Calculated properties

bare Ru(0001) versus amorphous SiO2 with 4.1 OH per nm², initial uptake of tricarbonyl(trimethylenemethane)ruthenium after the inhibitor (dimethylamino)trimethylsilane (100 Pa; a full layer wherever it stays), precursor at 10 Pa by transition-state theory on rev-vdW-DF2//r2SCAN+rVV10 (no better than guessing on published processes) (remark: this method missed its lab check on sticking probabilities; first steps on ideal surfaces, not a film's selectivity; one patch of a glass that a learned potential made; the limits are for a further step that takes 1 s or no time; the reference surface relaxed to a lower form; the slab has a lower form; this approach missed its lab check on selectivity; uptake on Ru(0001) is rough; uptake on SiO2 is rough) => minimum log10 ratio of the uptake rate on Ru(0001) to that on SiO2 at 150 °C 17.7, minimum log10 ratio of the uptake rate on Ru(0001) to that on SiO2 at 250 °C 14.3, upper limit of log10(R_Ru(0001)/R_SiO2) for uptake at 150 °C 22.9, upper limit of log10(R_Ru(0001)/R_SiO2) for uptake at 250 °C 19.8